As at the Ga site near the GaAs(110) interface with HfO2 on top, 1.1 Å deep in GaAs, measured from interface 2 (lower (110) face of GaAs against HfO2), 3 As + 1 O neighbours / HSE06 (remark: one site in one model; a metastable level; this method missed its lab check) / transition level above valence band of GaAs (+2/+1) 0.26 eV / transition level below conduction band of GaAs (+2/+1) 0.99 eV / transition level above valence band of amorphous HfO2 (+2/+1) 3.37 eV / transition level below conduction band of amorphous HfO2 (+2/+1) 2.18 eV
V_As+2F defect near the interface of Al2O3 on GaAs(001) with an As-terminated surface, 0.7 Å below the upper Al2O3/As-terminated GaAs(001) interface (interface 1), in the GaAs / TASK (remark: one site in one model; a metastable level in HSE06; includes a wider rearrangement of the stack; the defect moves or rebonds away from this site; the same calculation in HSE06 missed its lab check) / transition level above valence band of GaAs (+1/0) 1.03 eV